Simulation summary

monoclinic La6SnSb5 (C2/m) was studied in r²SCAN+rVV10, where its La 5d partial density of states at the Fermi level per eV per La atom equals 0.31, its La 4f partial density of states at the Fermi level per eV per La atom equals 0.089, its Sn 5s partial density of states at the Fermi level per eV per Sn atom equals 0.002, its Sn 5p partial density of states at the Fermi level per eV per Sn atom equals 1.96, its Sb 5s partial density of states at the Fermi level per eV per Sb atom equals 0.003 and its Sb 5p partial density of states at the Fermi level per eV per Sb atom equals 0.35.